Simulation summary

CsCl-type NiAl Σ3 (44-5)/(-2-27)[1-10] asymmetric tilt grain boundary / PBEsol (remark: not checked against measurements) / GB energy 0.535 J m⁻²
hcp Hf (22-45)[1-100] symmetric tilt boundary / r2SCAN (remark: this method missed its lab check; may depend on the cell's size) / GB energy 0.903 J m⁻² / ΔV/A 0.07 Å
the asymmetric 27.8° grain boundary (2 -8 7)/(-10 4 1) (Σ13) in CsCl-type RhAl / PBEsol (remark: not checked against measurements; a lower structure may exist) / GB energy 1.76 J m⁻²
the Σ43 (761)[-111] symmetric tilt grain boundary in fcc Cu / r2SCAN (remark: this method missed its lab check) / GB energy 0.727 J m⁻² / ΔV/A 0.22 Å